Calculated properties

1. Ta5NiRu6 [Immm]: r²SCAN distance between the nearest tantalum and ruthenium atoms 2.59 angstrom, distance between the nearest nickel and ruthenium atoms 2.76 angstrom
2. KNiMnS3 [P21/m]: r²SCAN distance between the nearest nickel and sulfur atoms 2.21 angstrom, distance between the nearest manganese and sulfur atoms 2.37 angstrom, distance between the nearest potassium and sulfur atoms 3.12 angstrom